DFT results

r2SCAN meta-GGA predicts that MnAlF5 (space group Immm) ((100) in-plane biaxial strain of +0.8%) has a largest atomic spin magnetic moment of 4.385 Bohr magnetons, a strain energy per atom of 1.140 meV/atom and a mean in-plane stress σ∥ (positive = tensile) of 1.852 GPa. Experiment gives unstrained MnAlF5 (phase not stated) an ordered moment of 4.05 μB (for Mn, 1.2 K).